Relaxed structures from a DFT study of the etch step CH2F2(g) → CH2F (on 1 Ni and 1 O) + F (on 1 Ni) (CH2F2 breaking its C-F bond) on bare NiO(100)

They can include metastable forms and reference structures, such as a clean host or a free molecule. Learned potentials proposed many of the starting structures, and made any amorphous part.

A slab (CF2H2Ni48O48), relaxed in r2SCAN+rVV10 with the first 32 atoms held:
101
Lattice="11.7369 0 0 0 11.7369 0 0 0 22.5" pbc="T T F"
O 1.479 1.464 6
O 4.413 1.464 6
O 7.348 1.464 6
O 10.282 1.464 6
Ni 0.016 2.931 6.016
Ni 2.951 2.931 6.016
Ni 5.885 2.931 6.016
Ni 8.819 2.931 6.016
O 1.479 4.398 6
O 4.413 4.398 6
O 7.348 4.398 6
O 10.282 4.398 6
Ni 0.016 5.865 6.016
Ni 2.951 5.865 6.016
Ni 5.885 5.865 6.016
Ni 8.819 5.865 6.016
O 1.479 7.332 6
O 4.413 7.332 6
O 7.348 7.332 6
O 10.282 7.332 6
Ni 0.016 8.799 6.016
Ni 2.951 8.799 6.016
Ni 5.885 8.799 6.016
Ni 8.819 8.799 6.016
O 1.479 10.266 6
O 4.413 10.266 6
O 7.348 10.266 6
O 10.282 10.266 6
Ni 0.016 11.733 6.016
Ni 2.951 11.733 6.016
Ni 5.885 11.733 6.016
Ni 8.819 11.733 6.016
O 2.935 -0.001 8.067
Ni 1.466 1.461 8.06
Ni 4.399 1.462 8.061
Ni 7.334 1.463 8.059
Ni 10.269 1.462 8.06
O -0.001 2.932 8.055
O 2.932 2.932 8.055
O 5.867 2.932 8.058
O 8.801 2.931 8.058
Ni 1.466 4.398 8.058
Ni 4.401 4.398 8.057
Ni 7.334 4.398 8.059
Ni 10.267 4.398 8.057
O -0.001 5.864 8.058
O 2.933 5.863 8.058
O 5.868 5.864 8.059
O 8.801 5.865 8.058
Ni 1.466 7.332 8.058
Ni 4.401 7.332 8.058
Ni 7.334 7.332 8.059
Ni 10.268 7.332 8.058
O 2.936 8.795 8.055
O 5.868 8.799 8.058
O 8.8 8.798 8.057
O 11.733 8.795 8.055
Ni 1.466 10.267 8.055
Ni 4.399 10.267 8.06
Ni 7.334 10.266 8.059
Ni 10.27 10.267 8.059
O 5.867 11.733 8.058
O 8.8 11.734 8.059
O 11.731 11.735 8.066
O 1.453 1.481 10.119
O 4.39 1.47 10.121
O 7.321 1.462 10.119
O 10.252 1.469 10.12
Ni 2.922 2.937 10.09
Ni 5.852 2.93 10.1
Ni 8.783 2.93 10.1
Ni 11.71 2.936 10.089
O 1.453 4.399 10.124
O 4.387 4.399 10.12
O 7.321 4.398 10.121
O 10.255 4.4 10.119
Ni 2.916 5.868 10.099
Ni 5.851 5.866 10.101
Ni 8.782 5.866 10.1
Ni 11.718 5.868 10.1
O 1.453 7.33 10.119
O 4.389 7.33 10.119
O 7.32 7.333 10.12
O 10.253 7.33 10.119
Ni 2.915 8.799 10.096
Ni 5.849 8.8 10.1
Ni 8.784 8.8 10.1
Ni 11.717 8.8 10.097
O 1.451 10.25 10.091
O 4.39 10.262 10.117
O 7.32 10.267 10.12
O 10.25 10.261 10.117
Ni 2.915 11.727 10.129
Ni 5.848 11.733 10.101
Ni 8.786 11.732 10.101
Ni 11.724 11.727 10.127
H 1.458 1.633 12.521
F 0.348 11.705 12.486
F 2.567 11.704 12.479
C 1.459 0.629 12.942
H 1.463 0.569 14.03

A slab (CF2H2Ni48O48), relaxed in r2SCAN+rVV10 with the first 32 atoms held:
101
Lattice="11.7369 0 0 0 11.7369 0 0 0 22.5" pbc="T T F"
O 1.479 1.464 6
O 4.413 1.464 6
O 7.348 1.464 6
O 10.282 1.464 6
Ni 0.016 2.931 6.016
Ni 2.951 2.931 6.016
Ni 5.885 2.931 6.016
Ni 8.819 2.931 6.016
O 1.479 4.398 6
O 4.413 4.398 6
O 7.348 4.398 6
O 10.282 4.398 6
Ni 0.016 5.865 6.016
Ni 2.951 5.865 6.016
Ni 5.885 5.865 6.016
Ni 8.819 5.865 6.016
O 1.479 7.332 6
O 4.413 7.332 6
O 7.348 7.332 6
O 10.282 7.332 6
Ni 0.016 8.799 6.016
Ni 2.951 8.799 6.016
Ni 5.885 8.799 6.016
Ni 8.819 8.799 6.016
O 1.479 10.266 6
O 4.413 10.266 6
O 7.348 10.266 6
O 10.282 10.266 6
Ni 0.016 11.733 6.016
Ni 2.951 11.733 6.016
Ni 5.885 11.733 6.016
Ni 8.819 11.733 6.016
O 8.8 -0.001 8.058
Ni 1.465 1.461 8.063
Ni 4.4 1.464 8.059
Ni 7.334 1.463 8.059
Ni 10.27 1.461 8.062
O -0.001 2.931 8.055
O 2.932 2.931 8.057
O 5.867 2.931 8.059
O 8.802 2.931 8.058
Ni 1.467 4.399 8.058
Ni 4.4 4.398 8.058
Ni 7.334 4.398 8.058
Ni 10.267 4.399 8.057
O 2.933 5.864 8.058
O 5.867 5.864 8.059
O 8.802 5.864 8.059
O 11.736 5.864 8.058
Ni 1.466 7.332 8.058
Ni 4.401 7.332 8.058
Ni 7.334 7.332 8.059
Ni 10.268 7.332 8.058
O -0.001 8.796 8.057
O 2.935 8.797 8.056
O 5.867 8.799 8.058
O 8.799 8.797 8.056
Ni 1.465 10.267 8.059
Ni 4.4 10.266 8.058
Ni 7.335 10.266 8.058
Ni 10.27 10.267 8.058
O 2.934 11.736 8.059
O 5.867 11.733 8.058
O 11.734 11.736 8.07
O 1.46 1.475 10.126
O 4.388 1.463 10.119
O 7.322 1.462 10.12
O 10.249 1.475 10.128
Ni 2.92 2.933 10.098
Ni 5.85 2.93 10.101
Ni 8.779 2.933 10.097
Ni 11.718 2.94 10.085
O 1.452 4.4 10.121
O 4.387 4.398 10.118
O 7.321 4.398 10.119
O 10.257 4.398 10.121
Ni 2.917 5.868 10.101
Ni 5.85 5.865 10.102
Ni 8.782 5.867 10.101
Ni 11.719 5.87 10.1
O 1.453 7.332 10.118
O 4.389 7.331 10.118
O 7.32 7.332 10.118
O 10.254 7.329 10.117
Ni 2.916 8.798 10.1
Ni 5.849 8.8 10.101
Ni 8.784 8.799 10.1
Ni 11.718 8.8 10.101
O 1.461 10.256 10.106
O 4.387 10.267 10.117
O 7.319 10.267 10.117
O 10.245 10.256 10.106
Ni 2.916 11.73 10.1
Ni 5.849 11.732 10.101
Ni 8.784 11.729 10.098
Ni 11.722 11.722 10.141
F 11.734 11.699 12.384
H 10.636 1.605 12.727
H 0.721 1.812 12.651
C 11.616 1.205 12.991
F 11.697 1.003 14.322

A slab (CF2H2Ni48O48), relaxed in r2SCAN+rVV10 with the first 32 atoms held:
101
Lattice="11.7369 0 0 0 11.7369 0 0 0 22.5" pbc="T T F"
O 1.479 1.464 6
O 4.413 1.464 6
O 7.348 1.464 6
O 10.282 1.464 6
Ni 0.016 2.931 6.016
Ni 2.951 2.931 6.016
Ni 5.885 2.931 6.016
Ni 8.819 2.931 6.016
O 1.479 4.398 6
O 4.413 4.398 6
O 7.348 4.398 6
O 10.282 4.398 6
Ni 0.016 5.865 6.016
Ni 2.951 5.865 6.016
Ni 5.885 5.865 6.016
Ni 8.819 5.865 6.016
O 1.479 7.332 6
O 4.413 7.332 6
O 7.348 7.332 6
O 10.282 7.332 6
Ni 0.016 8.799 6.016
Ni 2.951 8.799 6.016
Ni 5.885 8.799 6.016
Ni 8.819 8.799 6.016
O 1.479 10.266 6
O 4.413 10.266 6
O 7.348 10.266 6
O 10.282 10.266 6
Ni 0.016 11.733 6.016
Ni 2.951 11.733 6.016
Ni 5.885 11.733 6.016
Ni 8.819 11.733 6.016
Ni 1.461 1.463 8.062
Ni 4.399 1.465 8.057
Ni 7.333 1.464 8.058
Ni 10.267 1.463 8.057
O 2.932 2.93 8.057
O 5.864 2.931 8.059
O 8.797 2.933 8.057
O 11.736 2.932 8.059
Ni 1.464 4.398 8.058
Ni 4.398 4.398 8.058
Ni 7.332 4.398 8.058
Ni 10.266 4.398 8.058
O 2.931 5.865 8.059
O 5.865 5.865 8.059
O 8.8 5.865 8.058
O 11.734 5.865 8.058
Ni 1.464 7.332 8.059
Ni 4.398 7.331 8.058
Ni 7.332 7.331 8.058
Ni 10.266 7.332 8.058
O 0 8.799 8.059
O 2.931 8.8 8.058
O 5.865 8.799 8.059
O 8.798 8.797 8.057
Ni 1.461 10.267 8.063
Ni 4.4 10.265 8.057
Ni 7.333 10.266 8.058
Ni 10.267 10.267 8.058
O 2.932 11.733 8.055
O 5.864 11.733 8.058
O 8.796 11.733 8.058
O 11.735 11.733 8.071
O 1.46 1.47 10.123
O 4.384 1.462 10.12
O 7.315 1.463 10.117
O 10.241 1.474 10.106
Ni 2.913 2.935 10.098
Ni 5.848 2.931 10.102
Ni 8.78 2.931 10.1
Ni 11.71 2.931 10.101
O 1.448 4.398 10.119
O 4.383 4.398 10.118
O 7.316 4.399 10.118
O 10.252 4.399 10.116
Ni 2.911 5.864 10.102
Ni 5.847 5.865 10.102
Ni 8.78 5.864 10.101
Ni 11.714 5.864 10.101
O 1.448 7.332 10.12
O 4.383 7.332 10.118
O 7.316 7.331 10.118
O 10.252 7.33 10.117
Ni 2.914 8.795 10.098
Ni 5.848 8.798 10.101
Ni 8.779 8.799 10.1
Ni 11.71 8.798 10.099
O 1.46 10.261 10.13
O 4.385 10.266 10.12
O 7.315 10.266 10.117
O 10.241 10.255 10.106
Ni 2.922 11.731 10.085
Ni 5.85 11.733 10.101
Ni 8.783 11.733 10.101
Ni 11.705 11.734 10.14
F 11.688 0.003 12.384
H 1.869 0.573 12.475
H 1.484 10.582 12.967
C 1.19 11.632 12.999
F 1.033 0.297 14.277
